With HSE06 on r2SCAN+rVV10 geometries, we obtain for monolayer PtS2 on a polar monolayer of α-In2Se3-type Ga2S3 (1×1 on 1×1 cells, the polar layer strained to fit, the polar layer's dipole towards PtS2, which lies on its fourfold side) (remark: not checked against measurements) a conduction band offset (PtS2's edge minus the polar layer's) of -1.199 eV and a conduction band edge of PtS2 relative to the vacuum below the polar layer of -5.910 eV.
Calculations on pseudomorphic In0.5Al0.5As on In0.5Ga0.5As(001) (IF1) with hybrid DFT (HSE06) (remark: the alloy is an ordered stand-in; not checked against measurements) yield a conduction band offset (CBM of In0.5Al0.5As less that of In0.5Ga0.5As) of 0.60 eV.
With HISS, we obtain for pseudomorphic Al0.25Ga0.75As on GaAs(001) (IF2) (remark: the alloy is an ordered stand-in; not checked against measurements) a conduction band offset (CBM of Al0.25Ga0.75As less that of GaAs) of 0.18 eV.
With optB86b-vdW, we obtain for 1L-PtS2 on polar 1L α-In2Se3 ((2×2)/(√3×√3)R30° supercell, polar layer strained to match, polarization pointing toward PtS2 on its tetrahedral side) (remark: not checked against measurements) a conduction band offset (PtS2's edge minus the polar layer's) of -0.136 eV and a conduction band edge of PtS2 relative to the vacuum below the polar layer of -5.778 eV.
Calculations on a stack of pseudomorphic Si on Si0.75Ge0.25(001) (IF1) with TASK (remark: not checked against measurements) yield a conduction band offset (CBM of Si less that of Si0.75Ge0.25) of -0.23 eV.
Calculations on pseudomorphic In0.5Ga0.5P on GaAs(001) (IF2) with hybrid DFT (HSE06) (remark: the alloy is an ordered stand-in; not checked against measurements) yield a conduction band offset (CBM of In0.5Ga0.5P less that of GaAs) of 0.15 eV.
Calculations on 1L-MoS2 on polar 1L α-In2Se3 (√7×√7 on 2×2 cells, rotated by 19°, the polar layer strained to fit, the polar layer's dipole towards MoS2, which lies on its fourfold side) with HSE06 on r2SCAN+rVV10 geometries (remark: not checked against measurements) yield a conduction band offset (MoS2's edge minus the polar layer's) of 0.183 eV and a conduction band edge of MoS2 relative to the vacuum below the polar layer of -5.517 eV.
Calculations on polar α-In2Se3-type monolayer Al2Te3 covered with a monolayer of InSe (1×1 InSe on the tetrahedral side of a 1×1 polar layer strained to match, P toward InSe) with rev-vdW-DF2 (remark: not checked against measurements; rough, as the gap is nearly or fully closed) yield a conduction band offset (InSe's edge minus the polar layer's) of -0.890 eV and a conduction band edge of InSe relative to the vacuum below the polar layer of -5.558 eV.
Calculations on monolayer GaSe-type AlS on a polar monolayer of CuInP2S6 (√3×√3 on 1×1 cells, rotated by 30°, the polar layer strained to fit, the polar layer's dipole towards GaSe-type AlS, which lies on its side with the Cu) with rev-vdW-DF2 (remark: not checked against measurements) yield a conduction band offset (GaSe-type AlS's edge minus the polar layer's) of 0.125 eV and a conduction band edge of GaSe-type AlS relative to the vacuum below the polar layer of -4.805 eV.
With optB86b-vdW, we obtain for polar α-In2Se3-type monolayer Ga2Se3 covered with a monolayer of SnS2 (1×1 SnS2 on the tetrahedral side of a 1×1 polar layer strained to match, P toward SnS2) (remark: not checked against measurements; rough, as the gap is nearly or fully closed) a conduction band offset (SnS2's edge minus the polar layer's) of -0.988 eV and a conduction band edge of SnS2 relative to the vacuum below the polar layer of -5.856 eV.
With DFT (r2SCAN), we obtain for pseudomorphic AlAs on GaAs(001) (IF2) (remark: not checked against measurements) a conduction band offset (CBM of AlAs less that of GaAs) of 0.33 eV.
With r2SCAN+rVV10, we obtain for monolayer GaS on a polar monolayer of CuInP2S6 (√3×√3 on 1×1 cells, rotated by 30°, the polar layer strained to fit, the polar layer's dipole towards GaS, which lies on its side with the Cu) (remark: not checked against measurements) a conduction band offset (GaS's edge minus the polar layer's) of 0.330 eV and a conduction band edge of GaS relative to the vacuum below the polar layer of -4.328 eV.